1. Ba2Zn2Te3F2 (I-4m2): r2SCAN meta-GGA energy of formation -2.12 eV per atom